| Formula | Space group | Case | Theory | Remark | Result | experiment |
|---|---|---|---|---|---|---|
| Cu2AlInO4 | R-3m | on the lattice of Cu2InGaO4 | SevenNet-l3i5 (machine-learned potential) | - | isotropic shear modulus μ (Hill approximation) 42.41 GPa; Young's modulus (Voigt–Reuss–Hill average) 114.3 GPa; elastic modulus C$_{11}$ 152.1 GPa; elastic modulus C$_{12}$ 83.36 GPa; elastic modulus C$_{13}$ 88.95 GPa; elastic modulus C$_{33}$ 389.7 GPa | - |
| ordered HgS$_{0.2}$Se$_{0.2}$Te$_{0.6}$ | R3m | - | PET-OMAD-S (machine-learned potential) | - | isotropic shear modulus μ (Hill approximation) 12.20 GPa; Young's modulus (Voigt–Reuss–Hill average) 33.50 GPa; elastic modulus C$_{11}$ 65.32 GPa; elastic modulus C$_{12}$ 34.12 GPa; elastic modulus C$_{13}$ 31.20 GPa; elastic modulus C$_{33}$ 73.90 GPa | - |
| Sc4PdAg3 | P4/mmm | - | PET-OMAD-S (machine-learned potential) | - | isotropic shear modulus μ (Hill approximation) 33.68 GPa; Young's modulus (Voigt–Reuss–Hill average) 89.98 GPa; elastic modulus C$_{11}$ 117.8 GPa; elastic modulus C$_{12}$ 78.90 GPa; elastic modulus C$_{13}$ 78.75 GPa; elastic modulus C$_{33}$ 114.4 GPa | - |
| ordered Mg$_{0.75}$Hg$_{0.25}$S$_{0.5}$Se$_{0.5}$ | R3m | - | SevenNet-0 (machine-learned potential) | - | isotropic shear modulus μ (Hill approximation) 15.17 GPa; Young's modulus (Voigt–Reuss–Hill average) 41.16 GPa; elastic modulus C$_{11}$ 72.86 GPa; elastic modulus C$_{12}$ 37.68 GPa; elastic modulus C$_{13}$ 31.99 GPa; elastic modulus C$_{33}$ 82.24 GPa | - |
| PuMg2 | Fd-3m | - | r2SCAN meta-GGA | doubtful | isotropic shear modulus μ (Hill approximation) 12.44 GPa; Young's modulus (Voigt–Reuss–Hill average) 33.47 GPa; elastic modulus C$_{11}$ 65.11 GPa; elastic modulus C$_{12}$ 21.33 GPa; elastic modulus C$_{44}$ 8.37 GPa; Hill-averaged Poisson ratio 0.345 | - |
| Y$_{3}$CoZn$_{2}$Al$_{3}$ | P$\bar{6}$2m | - | SevenNet-l3i5 (machine-learned potential) | - | isotropic shear modulus μ (Hill approximation) 28.78 GPa; Young's modulus (Voigt–Reuss–Hill average) 76.50 GPa; elastic modulus C$_{11}$ 102.9 GPa; elastic modulus C$_{12}$ 51.83 GPa; elastic modulus C$_{13}$ 64.28 GPa; elastic modulus C$_{33}$ 105.6 GPa | - |
| In$_{6}$P$_{3}$AsSb$_{2}$ | P3m1 | - | PET-MAD-S 1.6 (machine-learned potential) | - | isotropic shear modulus μ (Hill approximation) 25.27 GPa; Young's modulus (Voigt–Reuss–Hill average) 65.69 GPa; elastic modulus C$_{11}$ 91.47 GPa; elastic modulus C$_{12}$ 37.47 GPa; elastic modulus C$_{13}$ 32.16 GPa; elastic modulus C$_{33}$ 105.4 GPa | - |
| C24H12Cl6 | P-1 | - | rVV10 | - | isotropic shear modulus μ (Hill approximation) 4.54 GPa; Young's modulus (Voigt–Reuss–Hill average) 12.00 GPa; Hill-averaged Poisson ratio 0.321 | - |
| LaAg2Al2 | I4/mmm | - | PET-MAD-S 1.6 (machine-learned potential) | doubtful: it relaxed to a cell whose proportions differ from the given one's by over 8% | isotropic shear modulus μ (Hill approximation) 27.01 GPa; Young's modulus (Voigt–Reuss–Hill average) 72.43 GPa; elastic modulus C$_{11}$ 103.9 GPa; elastic modulus C$_{12}$ 51.15 GPa; elastic modulus C$_{13}$ 70.11 GPa; elastic modulus C$_{33}$ 93.55 GPa | - |
| Ir2CdGa | Fm-3m | - | PET-MAD-S 1.6 (machine-learned potential) | - | isotropic shear modulus μ (Hill approximation) 64.59 GPa; Young's modulus (Voigt–Reuss–Hill average) 172.5 GPa; elastic modulus C$_{11}$ 278.0 GPa; elastic modulus C$_{12}$ 122.8 GPa; elastic modulus C$_{44}$ 57.14 GPa; Hill-averaged Poisson ratio 0.335 | - |
| Mg6SnO8 | Fm-3m | - | MACE-MPA-0 (machine-learned potential) | - | isotropic shear modulus μ (Hill approximation) 81.56 GPa; Young's modulus (Voigt–Reuss–Hill average) 201.7 GPa; elastic modulus C$_{11}$ 200.9 GPa; elastic modulus C$_{12}$ 90.99 GPa; elastic modulus C$_{44}$ 106.3 GPa; Hill-averaged Poisson ratio 0.237 | - |
| MgGa2SnN4 | Pmm2 | - | DFT (PBEsol) | - | isotropic shear modulus μ (Hill approximation) 75.32 GPa; Young's modulus (Voigt–Reuss–Hill average) 193.7 GPa; Hill-averaged Poisson ratio 0.286; longitudinal wave speed c$_{L}$ in a polycrystal 6.721 km s⁻¹; speed of sound (shear waves, polycrystal) 3.682 km s⁻¹ | - |
| fluorite TiO$_{2}$ | Fm$\bar{3}$m | - | r2SCAN meta-GGA | - | isotropic shear modulus μ (Hill approximation) 96.21 GPa; Young's modulus (Voigt–Reuss–Hill average) 258.5 GPa; ΔE (vs. Pbcn phase) 269.2 meV atom⁻¹; Hill-averaged Poisson ratio 0.343 | TiO2 (phase not stated): Poisson's ratio = 0.28 (polycrystal, 298 K); TiO2 (tetragonal): shear modulus = 113 GPa (polycrystal, 293 K), Young's modulus = 287 GPa (polycrystal, 293 K) |
| Ta$_{3}$Ni | Pm$\bar{3}$n | - | vdW-DF-cx | - | isotropic shear modulus μ (Hill approximation) 104.3 GPa; Young's modulus (Voigt–Reuss–Hill average) 270.5 GPa; elastic modulus C$_{11}$ 445.4 GPa; elastic modulus C$_{12}$ 110.0 GPa; elastic modulus C$_{44}$ 75.18 GPa; Hill-averaged Poisson ratio 0.297 | - |
| TaIr$_{3}$ | I4/mmm | - | MACE-MPA-0 (machine-learned potential) | - | isotropic shear modulus μ (Hill approximation) 199.2 GPa; Young's modulus (Voigt–Reuss–Hill average) 507.3 GPa; elastic modulus C$_{11}$ 581.3 GPa; elastic modulus C$_{12}$ 284.6 GPa; elastic modulus C$_{13}$ 263.9 GPa; elastic modulus C$_{33}$ 572.6 GPa | - |
| Au$_{4}$Cu$_{3}$In | I4/mmm | - | PET-OMAD-S (machine-learned potential) | - | isotropic shear modulus μ (Hill approximation) 21.71 GPa; Young's modulus (Voigt–Reuss–Hill average) 61.91 GPa; elastic modulus C$_{11}$ 174.4 GPa; elastic modulus C$_{12}$ 108.4 GPa; elastic modulus C$_{13}$ 134.6 GPa; elastic modulus C$_{33}$ 149.8 GPa | - |
| Na2Ag2GeSn | P-6m2 | - | SevenNet-l3i5 (machine-learned potential) | - | isotropic shear modulus μ (Hill approximation) 14.27 GPa; Young's modulus (Voigt–Reuss–Hill average) 38.58 GPa; elastic modulus C$_{11}$ 73.41 GPa; elastic modulus C$_{12}$ 38.94 GPa; elastic modulus C$_{13}$ 29.02 GPa; elastic modulus C$_{33}$ 55.83 GPa | - |
| Ti$_{2}$Ir$_{2}$Co$_{2}$CdGa | P$\bar{4}$m2 | using the Ti$_{2}$Ir$_{2}$Co$_{2}$ZnGa cell parameters | PET-OMat-S (machine-learned potential) | - | isotropic shear modulus μ (Hill approximation) 63.86 GPa; Young's modulus (Voigt–Reuss–Hill average) 176.4 GPa; elastic modulus C$_{11}$ 372.9 GPa; elastic modulus C$_{12}$ 134.6 GPa; elastic modulus C$_{13}$ 232.5 GPa; elastic modulus C$_{33}$ 288.2 GPa | - |
| Li$_{2}$ReCl$_{6}$ | P$\bar{3}$1m | - | r2SCAN+rVV10 | not the ground state | isotropic shear modulus μ (Hill approximation) 10.00 GPa; Young's modulus (Voigt–Reuss–Hill average) 25.20 GPa; elastic modulus C$_{11}$ 52.42 GPa; elastic modulus C$_{12}$ 12.89 GPa; elastic modulus C$_{13}$ 4.48 GPa; elastic modulus C$_{33}$ 23.72 GPa | - |
| MgNbOsAl | F$\bar{4}$3m | - | PET-OMat-S (machine-learned potential) | - | isotropic shear modulus μ (Hill approximation) 74.45 GPa; Young's modulus (Voigt–Reuss–Hill average) 194.9 GPa; elastic modulus C$_{11}$ 225.8 GPa; elastic modulus C$_{12}$ 141.8 GPa; elastic modulus C$_{44}$ 109.2 GPa; Hill-averaged Poisson ratio 0.309 | - |
| WFeRu$_{6}$ | P4/mmm | - | MACE-MPA-0 (machine-learned potential) | not the ground state | isotropic shear modulus μ (Hill approximation) 149.7 GPa; Young's modulus (Voigt–Reuss–Hill average) 382.2 GPa; highest Γ-point phonon frequency of the simulation cell 180.8 cm⁻¹; Hill-averaged Poisson ratio 0.276; longitudinal wave speed c$_{L}$ in a polycrystal 6.233 km s⁻¹; speed of sound (shear waves, polycrystal) 3.465 km s⁻¹ | - |
| CO2 | P42/mnm | - | r2SCAN+D3(BJ) | - | isotropic shear modulus μ (Hill approximation) 4.69 GPa; Young's modulus (Voigt–Reuss–Hill average) 12.02 GPa; elastic modulus C$_{11}$ 10.60 GPa; elastic modulus C$_{12}$ 7.76 GPa; elastic modulus C$_{13}$ 8.22 GPa | CO2 (solid, Pa-3): Young's modulus = 13.12 GPa (80 K) |
| Cu4AlGa3Te8 | P1 | - | PET-OMAD-S+D3(BJ) (machine-learned potential) | - | isotropic shear modulus μ (Hill approximation) 20.62 GPa; Young's modulus (Voigt–Reuss–Hill average) 55.04 GPa; Hill-averaged Poisson ratio 0.335; longitudinal wave speed c$_{L}$ in a polycrystal 3.646 km s⁻¹; speed of sound (shear waves, polycrystal) 1.818 km s⁻¹; Debye temperature Θ$_{D}$ from the average sound velocity 207.3 K | - |
| SrGaB$_{2}$O$_{6}$ | R$\bar{3}$ | - | MACE-MPA-0 (machine-learned potential) | - | isotropic shear modulus μ (Hill approximation) 35.12 GPa; Young's modulus (Voigt–Reuss–Hill average) 94.67 GPa; elastic modulus C$_{11}$ 186.4 GPa; elastic modulus C$_{12}$ 83.94 GPa; elastic modulus C$_{13}$ 72.12 GPa; elastic modulus C$_{33}$ 126.1 GPa | - |
| AgCu2BiSe4 | I-42m | - | SevenNet-l3i5 (machine-learned potential) | - | isotropic shear modulus μ (Hill approximation) 9.28 GPa; Young's modulus (Voigt–Reuss–Hill average) 26.31 GPa; elastic modulus C$_{11}$ 59.16 GPa; elastic modulus C$_{12}$ 48.65 GPa; elastic modulus C$_{13}$ 49.11 GPa; elastic modulus C$_{33}$ 68.14 GPa | - |
| Ba$_{2}$Au$_{3}$ | R$\bar{3}$m | - | MACE-MPA-0 (machine-learned potential) | - | isotropic shear modulus μ (Hill approximation) 13.10 GPa; Young's modulus (Voigt–Reuss–Hill average) 34.54 GPa; elastic modulus C$_{11}$ 56.93 GPa; elastic modulus C$_{12}$ 35.70 GPa; elastic modulus C$_{13}$ 19.32 GPa; elastic modulus C$_{33}$ 37.01 GPa | - |
| Pb$_{3}$HgS$_{4}$ | P4/mmm | - | PET-OMAD-S (machine-learned potential) | - | isotropic shear modulus μ (Hill approximation) 23.37 GPa; Young's modulus (Voigt–Reuss–Hill average) 61.40 GPa; elastic modulus C$_{11}$ 82.50 GPa; elastic modulus C$_{12}$ 52.12 GPa; elastic modulus C$_{13}$ 25.94 GPa; elastic modulus C$_{33}$ 121.7 GPa | - |
| BeHg$_{3}$Te$_{4}$ | I$\bar{4}$2m | - | SevenNet-0 (machine-learned potential) | - | isotropic shear modulus μ (Hill approximation) 10.36 GPa; Young's modulus (Voigt–Reuss–Hill average) 28.30 GPa; elastic modulus C$_{11}$ 44.87 GPa; elastic modulus C$_{12}$ 31.55 GPa; elastic modulus C$_{13}$ 30.52 GPa; elastic modulus C$_{33}$ 40.99 GPa | - |
| Lu$_{2}$NiAl$_{4}$Si$_{2}$ | I4/mmm | - | MACE-MPA-0 (machine-learned potential) | - | isotropic shear modulus μ (Hill approximation) 60.14 GPa; Young's modulus (Voigt–Reuss–Hill average) 150.1 GPa; elastic modulus C$_{11}$ 167.5 GPa; elastic modulus C$_{12}$ 60.52 GPa; elastic modulus C$_{13}$ 62.08 GPa; elastic modulus C$_{33}$ 190.5 GPa | - |
| ordered Cs$_{0.25}$Li$_{0.75}$TaSe$_{3}$ | Im$\bar{3}$ | - | MACE-MPA-0 (machine-learned potential) | - | isotropic shear modulus μ (Hill approximation) 23.23 GPa; Young's modulus (Voigt–Reuss–Hill average) 59.81 GPa; elastic modulus C$_{11}$ 91.67 GPa; elastic modulus C$_{12}$ 24.56 GPa; elastic modulus C$_{44}$ 18.09 GPa; Hill-averaged Poisson ratio 0.288 | - |
| Sr$_{2}$NiReO$_{6}$ | Fm$\bar{3}$m | - | PET-OMat-S (machine-learned potential) | - | isotropic shear modulus μ (Hill approximation) 58.80 GPa; Young's modulus (Voigt–Reuss–Hill average) 154.4 GPa; elastic modulus C$_{11}$ 204.7 GPa; elastic modulus C$_{12}$ 103.7 GPa; elastic modulus C$_{44}$ 65.09 GPa; Hill-averaged Poisson ratio 0.313 | - |
| ordered SnAs$_{0.75}$P$_{0.25}$ | Pm$\bar{3}$m | - | PET-OMat-S (machine-learned potential) | - | isotropic shear modulus μ (Hill approximation) 38.94 GPa; Young's modulus (Voigt–Reuss–Hill average) 97.90 GPa; elastic modulus C$_{11}$ 161.8 GPa; elastic modulus C$_{12}$ 19.89 GPa; elastic modulus C$_{44}$ 25.45 GPa; Hill-averaged Poisson ratio 0.257 | - |